Computed values

bare (10-10) face of AlN, surface Al atom (bonded to 3 N, and to Cl of the adsorbate; 0.1 Å above the adsorbate-free surface's top heavy atom) beside reacted SiCl4 (split into Cl3Si (on Al and N) and Cl (on Al)), coverage 1.08 × 10¹⁴ cm⁻²; r2SCAN ΔSCF on r2SCAN+rVV10 geometries (remark: its lab check passed, but had no case like this; other products may be lower); Al 2p3/2 chemical shift referenced to the substrate's own Al 2p3/2 line: 1.20 eV; Al 2p3/2 CLS in the initial-state approximation, relative to the substrate peak: 1.04 eV; Al 2p3/2 XPS shift due to final-state effects, measured from the substrate's own peak: 0.16 eV
bare (0001) surface of α-Al2O3, surface Al atom (bonded to 5 O; 1.5 Å below the adsorbate-free surface's top heavy atom) beside reacted SiMe3(OH) (split into C2H7OSi (on Al and O) and CH3 (on Al)), coverage 0.73 × 10¹⁴ cm⁻²; r2SCAN ΔSCF on r2SCAN+rVV10 geometries (remark: its lab check passed, but had no case like this; other products may be lower); Al 2p3/2 chemical shift referenced to the substrate's own Al 2p3/2 line: 0.24 eV; Al 2p3/2 CLS in the initial-state approximation, relative to the substrate peak: 0.12 eV; Al 2p3/2 XPS shift due to final-state effects, measured from the substrate's own peak: 0.12 eV